DFT-PBEsol run on tetragonal CaBiO2I (I4mm, #107) finished: calculated smallest direct gap = 2.345 eV
PET-OMAD-S (machine-learned potential) run on orthorhombic ordered Sr3Si0.5Ge0.5O (Imm2, #44), at 0.5 GPa finished: lowest optical phonon at the zone centre (negative if imaginary) = 14.63 cm⁻¹
MACE-MPA-0 (machine-learned potential) run on hexagonal TaNiCo (P63/mmc, #194) finished: shear modulus (Hill average) = 69.58 GPa, Young's modulus (Hill average) = 191.3 GPa, elastic constant C11 = 365.2 GPa, elastic constant C12 = 238.6 GPa, elastic constant C13 = 158.1 GPa, elastic constant C33 = 454.4 GPa
MACE-MPA-0+D3(BJ) (machine-learned potential) run on H4GeNCl3 (R3), at 1 GPa finished: volume = 16.9 Å³ per atom
mTASK run on trigonal Sn3S5Te (P31m, #157) (remark: doubtful) finished: hole mass (harmonic mean over directions) = 0.954 m_e
MACE-MPA-0 (machine-learned potential) run on trigonal ordered BeCd0.5Zn0.5Se2 (P3m1, #156) finished: lowest optical phonon at the zone centre (negative if imaginary) = 33.30 cm⁻¹
DFT-HSE06 run on trigonal Pt2CuAl3 (P-3m1, #164) finished: volume = 14.0 Å³ per atom
DFT-PBEsol run on rhombohedral BeZn3S3Se (R3m, #160) finished: volume = 18.7 Å³ per atom
DFT (LDA) run on tetragonal Ga2SiS (I-42d, #122), +1% uniaxial strain along [100] finished: volume = 20.8 Å³ per atom
MACE-MPA-0 (machine-learned potential) run on tetragonal cadmium aluminum sulfide (P-42m, #111) finished: energy of formation = -0.95 eV per atom
ωB97X run on rhombohedral ordered W0.5Mo0.5O3 (R3m, #160), +2% uniaxial strain along [0001] finished: calculated band gap = 8.81 eV
DFT-PBEsol run on hexagonal TaNi3 (P63/mmc, #194) finished: resistivity at 300 K = 29.4 μΩ cm
r²SCAN+D3(BJ) run on monoclinic ordered Ta0.5Nb0.5PtS3Se (Cm, #8), -3% biaxial strain in the (001) plane finished: calculated band gap = 0.00 eV
DFT-HSE06 run on NaGaGeBrCl5 (P1) finished: calculated band gap = 3.39 eV
HISS run on rhombohedral ordered Ge0.1Si0.9 (R3m, #160) finished: calculated smallest direct gap = 2.498 eV, hole mass (harmonic mean over directions) = 0.221 m_e
mTASK run on MgZn3Se2STe (Cm) finished: mean electron mass = 0.22 electron masses
optB88-vdW run on monoclinic CoRh3As4 (Pm, #6) finished: density of states within about 0.4 eV of the Fermi level = 0.566 states/eV per atom, energy of mixing from RhAs and CoAs in the Pnma structure = 18.97 meV/atom
DFT (LDA) run on tetragonal CoCu2In (P4/mmm, #123) (remark: doubtful: the average over energy may be far from the value at the Fermi level itself, and can even change the other way) finished: density of states within about 0.2 eV of the Fermi level = 0.400 states/eV per atom
r²SCAN+D4 run on triclinic AgAuCd2Ga2Te6 (P1, #1) finished: energy of formation = -0.34 eV per atom
PET-OMat-S (machine-learned potential) run on tetragonal ordered HfTa0.5Nb0.5C2 (I4/mmm, #139) finished: volume = 11.9 Å³ per atom
DFT-PBEsol run on monoclinic ordered Ba0.5Sr0.5YSe3 (Cm, #8) (remark: doubtful) finished: mean electron mass = 0.77 electron masses
MACE-MPA-0 (machine-learned potential) run on rhombohedral ZnGa4P4S (R3m, #160), +1% biaxial strain in the (11-20) plane finished: volume = 21.1 Å³ per atom
PET-OMat-S (machine-learned potential) run on tetragonal ordered GaAs0.8Sb0.2 (I-4, #82) finished: bulk modulus = 55 GPa
r²SCAN+rVV10 run on monoclinic H2Pb2Se2BrCl (Cm, #8) finished: mean electron mass = 0.65 electron masses